Computed values

compound, space group, method, HSE06 Fermi surface complexity factor for electrons, HSE06 electron effective mass along the lightest direction [mₑ], HSE06 conduction-band effective mass in the heavy-mass direction [mₑ], smallest HSE06 direct gap between the first and second conduction bands near the band edge [eV], assured N_v*K* for electrons (HSE06), "assured m*_DOS,e (HSE06) [mₑ]"
inverse spinel Mg₂TiO₄, No. 74, HSE, 1.7, 0.79, 11.82, 0.62, 1.6, 2.02